Computed values

formula & symmetry & case & method & remark & formation energy E_f [eV] \\
\hline
Ir4Y2Ge3Si & P-4m2 & neutral Ir monovacancy (site 3 of 3), 30-atom supercell, referenced to the pure elements & r2SCAN+SOC & doubtful: it includes the strain energy of another functional's geometry & 1.73 \\
Mo4S7Te & Cm & neutral Te interstitial, 24-atom cell, from the pure elements & HSE06+D3(BJ) & doubtful: it includes the strain energy of another functional's geometry & 2.10 \\